{"formula": "Nb2PtPd", "sg": "I4/mmm", "case": "at the lattice parameters of Nb2PtNi", "xc": "r²SCAN", "avg. NN distance r_NN [Å]": 2.744, "mean distance between the palladium site and the 12 closest atoms [Å]": 2.779}